PBEsol with the coupling to phonons gives HgPdRa (P6₃/mmc, hexagonal) an electronic specific heat coefficient γ of 3.16 mJ/(mol K²).

PBEsol with the coupling to phonons gives ZnCdAg₂ (P4/mmm, tetragonal) an electronic specific heat coefficient γ of 2.91 mJ/(mol K²).

PBEsol with the coupling to phonons gives ScYSe₂ (R-3m, rhombohedral) an electronic specific heat coefficient γ of 9.62 mJ/(mol K²).

PBEsol with the coupling to phonons predicts that Be₂ScP₂ (P-3m1, trigonal) has an electronic specific heat coefficient γ of 4.79 mJ/(mol K²).

PBEsol with the coupling to phonons gives Li₈Sb₃ (Immm, orthorhombic) an electronic specific heat coefficient γ of 10.05 mJ/(mol K²).

PBEsol with the coupling to phonons gives Al₂Pd₂Sr (I4/mmm, tetragonal) an electronic specific heat coefficient γ of 9.63 mJ/(mol K²).

PBEsol with the coupling to phonons gives PdGaGe (F-43m) an electronic specific heat coefficient γ of 3.72 mJ/(mol K²).

PBEsol with the coupling to phonons predicts that MoH2 (P63mc) has an electronic specific heat coefficient γ of 2.77 mJ/(mol K²).

PBEsol with the coupling to phonons predicts that Zr4PtCu (I422) has an electronic specific heat coefficient γ of 21.21 mJ/(mol K²).

PBEsol with the coupling to phonons predicts that IrBaSi (P2₁3, cubic) has an electronic specific heat coefficient γ of 11.67 mJ/(mol K²).

PBEsol with the coupling to phonons gives ZnPtLa₄ (Pmn2₁, orthorhombic) an electronic specific heat coefficient γ of 33.05 mJ/(mol K²).

PBEsol with the coupling to phonons predicts that Nb2W (I4/mmm) has an electronic specific heat coefficient γ of 10.46 mJ/(mol K²).

PBEsol with the coupling to phonons gives Zr2P3S (P4mm) an electronic specific heat coefficient γ of 4.74 mJ/(mol K²).

PBEsol with the coupling to phonons gives AuNb₂C (P6₃/mmc, hexagonal) an electronic specific heat coefficient γ of 6.38 mJ/(mol K²).

PBEsol with the coupling to phonons predicts that Mo2TcB2 (P4/mbm) has an electronic specific heat coefficient γ of 16.82 mJ/(mol K²).

PBEsol with the coupling to phonons gives MoTaN (P4/nmm, tetragonal) an electronic specific heat coefficient γ of 2.29 mJ/(mol K²).

PBEsol with the coupling to phonons predicts that LiPdBe2 (Fm-3m) has an electronic specific heat coefficient γ of 4.79 mJ/(mol K²).

PBEsol with the coupling to phonons predicts that TaTi₂Ge (P4/mmm, tetragonal) has an electronic specific heat coefficient γ of 11.93 mJ/(mol K²).

PBEsol with the coupling to phonons predicts that Pd₂YCa (Fm-3m, cubic) has an electronic specific heat coefficient γ of 5.77 mJ/(mol K²).

PBEsol with the coupling to phonons predicts that Ir₂LaB₂C (I4/mmm, tetragonal) has an electronic specific heat coefficient γ of 6.99 mJ/(mol K²).

PBEsol with the coupling to phonons gives Nb₄TaHf (P4/mmm, tetragonal) an electronic specific heat coefficient γ of 63.42 mJ/(mol K²).

PBEsol with the coupling to phonons gives Ti₃ScN₄ (I4/mmm, tetragonal) an electronic specific heat coefficient γ of 9.93 mJ/(mol K²).

PBEsol with the coupling to phonons gives Tc₃Re (P-6m2, hexagonal) an electronic specific heat coefficient γ of 14.89 mJ/(mol K²).

PBEsol with the coupling to phonons predicts that Nb₃ZrC₄ (P-3m1, trigonal) has an electronic specific heat coefficient γ of 17.36 mJ/(mol K²).